optB88-vdW//r2SCAN+rVV10 gives the reaction O-H* + Mo(NMe2)4 → O-Mo(NMe2)3* + HNMe2 (Mo(NMe2)4 = tetrakis(dimethylamido)molybdenum) on amorphous Al2O3 with 7.2 OH/nm² (1.11 nm² periodic slab model) (remark: not checked against measurements; one patch of a glass that a learned potential made; the slab has a lower form) a reaction energy including product desorption, relative to the separated reactants of -0.89 eV and a reaction energy including product desorption, relative to the separated reactants, with the surface annealed of -1.45 eV.

r2SCAN+rVV10 gives the reaction [C4H9S]* + GaCl3 → Cl* + [C4H9S]GaCl2* at a full inhibitor layer of butanethiol (bound by BuSH → C4H9S* + ½ H2; 5.9 per nm²) on bare Mo(110) (1.54 nm² cell) (remark: not checked against measurements) a ΔE_rxn (separated reactants → adsorbed products) of -1.12 eV and a reaction energy including product desorption, relative to the separated reactants of 1.10 eV.

rev-vdW-DF2 predicts that the reaction Al(EtCp)I* → Al(EtCp)* + I* on Al/Ir-terminated IrAl(110) (remark: this method puts whole depositions too far uphill) has a reaction energy E_rxn, non-interacting separate adsorbates of -0.14 eV.

PBE0-D3(BJ) on r2SCAN+rVV10 geometries predicts that the reaction Si-C + H2 → Si-H + H-C of one molecule with one Si-C bond in a-SiCN:H with 39 at.% H (modeled as Si36N22C28H54) (average of 3 typical bonds) (remark: the same calculation in r2SCAN+rVV10 missed its lab check on reaction energies; the glass is a bond-switching model) has a ΔrE relative to the infinitely separated molecule and glass, negative if exoergic of 1.44 eV.